Simulation summary

At the rev-vdW-DF2 level, Pd in place of one Ni atom 0.3 Å below the Ni/Si-terminated NiSi(111) surface (axes b < a < c) shows a h_Pd above the clean-surface top atomic plane of -0.13 Å, a shift of Pd from its lattice site of 0.15 Å, a Pd–Si nearest-neighbour distance of 2.37 Å, a Pd–Ni nearest-neighbour distance of 2.69 Å, a q_Bader(Pd) of -0.76 e and a largest host-lattice atomic displacement u_max of 0.19 Å. According to rev-vdW-DF2, the Pd_Al defect 4.2 Å beneath the Al/Ni-terminated (110) surface of NiAl has a h_Pd above the clean-surface top atomic plane of -4.16 Å, a shift of Pd from its lattice site of 0.01 Å, a Pd–Ni nearest-neighbour distance of 2.61 Å, a Pd–Al nearest-neighbour distance of 2.79 Å, a q_Bader(Pd) of -0.79 e and a largest host-lattice atomic displacement u_max of 0.15 Å. At the rev-vdW-DF2 level, palladium incorporated at one Al lattice site 2.8 Å beneath the RuAl(100) surface (Al-terminated) shows a h_Pd above the clean-surface top atomic plane of -2.79 Å, a shift of Pd from its lattice site of 0.02 Å, a Pd–Ru nearest-neighbour distance of 2.61 Å, a Pd–Al nearest-neighbour distance of 2.81 Å, a q_Bader(Pd) of -0.36 e and a largest host-lattice atomic displacement u_max of 0.04 Å. At the rev-vdW-DF2 level, Pd substituting for one Si atom at a depth of 2.5 Å in Si-terminated tetragonal MoSi2(112) shows a h_Pd above the clean-surface top atomic plane of -2.30 Å, a shift of Pd from its lattice site of 0.22 Å, a Pd–Si nearest-neighbour distance of 2.41 Å, a Pd–Mo nearest-neighbour distance of 2.69 Å, a q_Bader(Pd) of -0.72 e and a largest host-lattice atomic displacement u_max of 0.29 Å. According to rev-vdW-DF2, the Pd_Al defect 4.9 Å beneath the Al/Sc-terminated (111) surface of Al3Sc has a h_Pd above the clean-surface top atomic plane of -4.92 Å, a shift of Pd from its lattice site of 0.04 Å, a Pd–Al nearest-neighbour distance of 2.79 Å, a Pd–Sc nearest-neighbour distance of 2.96 Å, a q_Bader(Pd) of -1.72 e and a largest host-lattice atomic displacement u_max of 0.11 Å.